First-principles data

RPBE//rev-vdW-DF2 predicts that the reaction 18/5 CuAl(s) + Al(C2H5)3(g) → 2/5 Cu9Al4(s) + 3/4 Al4C3(s) + 15/4 CH4(g) (remark: this method missed its lab check, putting depositions too far uphill) has an electronic reaction energy of -2.06 eV, a reaction free energy with each gas at 1 bar (200 °C) of -3.58 eV, a reaction free energy with each gas at 1 bar (300 °C) of -3.85 eV and a reaction free energy with each gas at 1 bar (400 °C) of -4.11 eV.
r2SCAN+rVV10//rev-vdW-DF2 gives the reaction of gaseous MoI4 with 2 SiH4(g) to give solid MoSi2, 4 H2(g) and 2 I2(g) (remark: this method missed its lab check, putting depositions too far uphill) an electronic reaction energy of -0.30 eV, a reaction free energy with each gas at 1 bar (200 °C) of -1.78 eV, a reaction free energy with each gas at 1 bar (300 °C) of -2.06 eV and a reaction free energy with each gas at 1 bar (400 °C) of -2.34 eV.
r2SCAN+rVV10//rev-vdW-DF2 predicts that the reaction MoCp2Cl2(g) + SiH4(g) → Mo(s) + 2 CpH(g) + SiCl2(g) + H2(g) (remark: this method missed its lab check, putting depositions too far uphill) has an electronic reaction energy of 1.45 eV, a reaction free energy with each gas at 1 bar (200 °C) of -0.21 eV, a reaction free energy with each gas at 1 bar (300 °C) of -0.54 eV and a reaction free energy with each gas at 1 bar (400 °C) of -0.87 eV.
RPBE//rev-vdW-DF2 gives the overall reaction 5 Ti(C6H6)2(g) + 12 SiHCl3(g) → Ti5Si3(s) + 10 C6H6(g) + 9 SiCl4(g) + 6 H2(g) (remark: this method missed its lab check, putting depositions too far uphill) an electronic reaction energy of -7.34 eV, a reaction free energy with each gas at 1 bar (200 °C) of -11.40 eV, a reaction free energy with each gas at 1 bar (300 °C) of -12.21 eV and a reaction free energy with each gas at 1 bar (400 °C) of -13.02 eV.
RPBE//rev-vdW-DF2 gives the reaction Rh(hfac)(CO)2(g) + 5/2 H2(g) → Rh(s) + 2 CF3CHO(g) + 2 CO(g) + CH4(g) (hfac: hexafluoroacetylacetonate) (remark: this method missed its lab check, putting depositions too far uphill) an electronic reaction energy of 0.54 eV, a reaction free energy with each gas at 1 bar (200 °C) of -0.85 eV, a reaction free energy with each gas at 1 bar (300 °C) of -1.18 eV and a reaction free energy with each gas at 1 bar (400 °C) of -1.49 eV.
r2SCAN+rVV10//rev-vdW-DF2 predicts that the reaction Ni(iPr-amd)2(g) + 2 SiH4(g) → NiSi2(s) + 2 CH3CH(CH3)NCHCH3(g) + 2 CH3CN(g) + C2H2(g) + 6 H2(g) (iPr-amd: N,N'-diisopropylacetamidinate) (remark: this method missed its lab check, putting depositions too far uphill) has an electronic reaction energy of 4.55 eV, a reaction free energy with each gas at 1 bar (200 °C) of -1.95 eV, a reaction free energy with each gas at 1 bar (300 °C) of -3.10 eV and a reaction free energy with each gas at 1 bar (400 °C) of -4.27 eV.
RPBE//rev-vdW-DF2 gives the reaction 2 Ni(acac)2(g) + 7 Al(CH3)3(g) + 13/2 H2(g) → Ni2Al3(s) + 4 Al(acac)(CH3)2(g) + 13 CH4(g) (acac: acetylacetonate) (remark: this method missed its lab check, putting depositions too far uphill) an electronic reaction energy of -20.26 eV, a reaction free energy with each gas at 1 bar (200 °C) of -18.51 eV, a reaction free energy with each gas at 1 bar (300 °C) of -18.39 eV and a reaction free energy with each gas at 1 bar (400 °C) of -18.23 eV.
rev-vdW-DF2 predicts that the reaction Ti(N(CH3)2)3Cp(g) + 11 AlH(CH3)2(g) → TiAl(s) + 10 Al(CH3)3(g) + 3 HCN(g) + 7/2 H2(g) (remark: this method missed its lab check, putting depositions too far uphill) has an electronic reaction energy of -0.16 eV, a reaction free energy with each gas at 1 bar (200 °C) of -3.50 eV, a reaction free energy with each gas at 1 bar (300 °C) of -4.19 eV and a reaction free energy with each gas at 1 bar (400 °C) of -4.86 eV.